With Boltzmann equation in r2SCAN+U, with Mg's mass set to 58.7, we obtain for MgNiO2 (R-3m) (temperature: 300, mass of: Mg, mass: 58.7) (remark: without scattering by spins) a lattice thermal conductivity along the b axis at 300 K (BTE, r2SCAN+U) with the atomic mass of one element modified of 25.18 W/m-K and a c-axis lattice thermal conductivity at 300 K from the Boltzmann transport equation in r2SCAN+U with the atomic mass of one element modified of 26.20 W/m-K. Calculations on Ag3Sn4SiP6 (I-42m) with DFT (r2SCAN) yield a net magnetic moment μ of 0.00 μB/atom. With a fit to the RPA's screening (on r2SCAN's bands), we obtain for BeB2S4 (I-4) a screening parameter μ of 1.37 Å⁻¹. With HSE06+D3, we obtain for ZnAl2SnP4 (I-4) an average volume per atom of 20.8 Å³/atom. With r2SCAN with the gap of HSE06, with independent particles, we obtain for Li2CuIn2AlTe6 (I-42d) an optical constant k of the film at 248 nm of 1.67 and a refractive index n of the film at 248 nm of 2.77. Calculations on TlSe-type InGaSe2 (I4/mcm) with hybrid DFT (HSE06) yield a calculated band gap Eg of 0.22 eV. Calculations on Zn2NiTi3O9 (P-3) with DFT (r2SCAN) yield a modulus of elasticity in shear of 71 GPa and an E of 191 GPa. Calculations on a (111) slab of LaSnBi (Cmcm) with DFT (r2SCAN) yield a surface formation energy of 0.75 J/m². With DFT (r2SCAN), we obtain for RbAg2Au3 (Cmmm) a ΔHf of -0.16 eV/atom. With an index that was given by hand, we obtain for Os2TiAl (Fm-3m) (gap: HSE06, wavelength: 365, period: 100, width: 30, height: 150) (remark: with an index that was given by hand) a wire-grid polarisation extinction ratio for 365 nm light of 55.7 dB, a WGP transmittance at 365 nm of 58 %, a refractive index n of the film at 365 nm of 3.99 and an optical constant k of the film at 365 nm of 2.32. Calculations on a (11-20) slab of BiMgZnAlTe2 (P3m1) with r2SCAN+rVV10 yield a VBM depth below vacuum of 5.07 eV. With r2SCANh, we obtain for LuGaO3 (P2_1/c) an optical dielectric constant of 3.41, a minimum optical phonon frequency at q = 0 of 55 cm⁻¹ and a highest Γ-point phonon frequency including LO–TO splitting of 814 cm⁻¹. Calculations on LaGdCuTiO6 (P1) with r2SCAN+U yield a calculated density of 6.93 g/cc and an E_hull (compound itself excluded from the hull) of 33 meV per atom. With an index that was given by hand, we obtain for Bi2O2S (Pnnm) (gap: HSE06, wavelength: 248, period: 100, width: 30, height: 150) (remark: a lower bound, with an index that was given by hand) a wire-grid polarisation extinction ratio for 248 nm light of 66.1 dB. With Meep, on r2SCAN with the gap of HSE06, we obtain for SrBi4Ta2O11Te (Pmc21) (gap: HSE06, wavelength: 248, period: 100, width: 30, height: 240) a WGP transmittance at 248 nm of 24 %. Calculations on PrTiN2 (Pmmn) with DFT (r2SCAN) yield a calculated density of 6.57 g/cc, an E_hull (compound itself excluded from the hull) of 46 meV per atom and a total density of states (TDOS) at EF of 0.37 per eV per atom. With Boltzmann equation in the hybrid HSE06, we obtain for Rb3Ca2VMo2O12 (C2/c) (temperature: 300) a directionally averaged HSE06 κL at 300 K of 0.56 W/m-K, a lattice thermal conductivity along the least conductive direction at 300 K (BTE, HSE06) of 0.52 W/m-K, a κL,max/κL,min at 300 K (HSE06, BTE) of 1.17, an average phonon broadening relative to mode frequency at 300 K from the BTE with the HSE06 hybrid functional of 7.93 % and a coherence fraction κC/κL at 300 K (HSE06, BTE) of 60.90 %. With DFT (r2SCAN), we obtain for Rb10Ca2O7 (P1) a ΔHf of -1.46 eV/atom. With DFT (r2SCAN), we obtain for Sc2GeTe (R-3m) an average volume per atom of 23.4 Å³/atom. With DFT (r2SCAN), we obtain for LaAgTi2O6 (R32) a ΔHf of -2.96 eV/atom. With Boltzmann equation in r2SCAN+rVV10, we obtain for ZnSb2 (P4_12_12) (temperature: 300) an average lattice thermal conductivity at 300 K from the Boltzmann transport equation with r2SCAN of 6.31 W/m-K, a r2SCAN BTE phonon thermal conductivity κph in the direction of poorest heat conduction at 300 K of 5.11 W/m-K, a κph anisotropy ratio (max/min, 300 K, r2SCAN-BTE) of 1.35, a mean ratio of phonon line width to phonon frequency at 300 K (DFT-BTE, r2SCAN) of 0.85 % and a wave-like tunneling fraction of the lattice thermal conductivity at 300 K from the Boltzmann transport equation with r2SCAN of 1.65 %. Calculations on a (221) slab of TiW (Fd-3m) with DFT (PBEsol) yield a surface formation energy of 2.71 J/m². Calculations on Pt6AlSn (Fm-3m) with DFT (r2SCAN) yield a net magnetic moment μ of 0.00 μB/atom. Calculations on LiPdGa (P-3m1) (spin-orbit: if heavy) with phonons alone in r2SCAN, at 300 K yield a resistivity due to phonon scattering at 300 K, calculated with the r2SCAN functional and any correction for spin-orbit interaction of 8.86 μΩ·cm and an electronic mean free path ℓ at T = 300 K from r²SCAN, with any spin–orbit coupling correction included of 11.6 nm.